Simulation summary

InAlS3 (R3m), +0.75% biaxial strain in the (0001) plane by r2SCAN+D3(BJ) → energy relative to the unstrained cell 1.078 meV/atom, mean in-plane stress, positive in tension 1.090 GPa
ZrTaW2Si2 (#42) by PBEsol → volume 15.6 Å³ per atom
Ag2HgGeTe4 (#121) by PET-OMAD-S (machine-learned potential) → bulk modulus 44 GPa
Al2BiPTe4 (#10) by LDA (remark: without LO-TO splitting) → highest zone-center phonon frequency 246 cm⁻¹
Zn5S2Se2Te (#160), +3% biaxial strain parallel to (10-10), zero out-of-plane strain by r2SCAN+D3(BJ) → energy relative to the unstrained cell 18.59 meV/atom, mean in-plane stress, positive in tension 4.198 GPa
GeS (#156), biaxially strained by +2% in the (0001) plane by r2SCAN+rVV10 (remark: without LO-TO splitting) → highest zone-center phonon frequency 360 cm⁻¹
AlInS2Se (Cc) by PET-OMat-S (machine-learned potential) → volume 28.6 Å³ per atom
K2Mg2Si2O7 (#162), pressurized to 3 GPa by HSE06 → volume 11.1 Å³ per atom